First-principles data

GGA-PBE predicts that the neutral Al vacancy (site 2 of 2) in Al2BAs3 in P3m1 (24 atoms/cell) has a mean outward shift of the defect site's first shell of neighbours of -0.208 Å and a largest shift of a host atom of 0.286 Å. GGA-PBE predicts that a neutral Li vacancy in NaLiSc2Te4 in P4/mmm (32-atom cell) has a mean outward shift of the defect site's first shell of neighbours of 0.002 Å and a largest shift of a host atom of 0.093 Å. r²SCAN gives a neutral Ge-on-Si antisite (4-fold site) in Si2CGe in P3m1 (36 atoms/cell) a mean outward shift of the defect site's first shell of neighbours of 0.051 Å and a largest shift of a host atom of 0.061 Å. GGA-PBE gives the neutral Ga vacancy in GaAlO3 in R32 (40 atoms/cell) a mean outward shift of the defect site's first shell of neighbours of 0.150 Å and a largest shift of a host atom of 0.367 Å.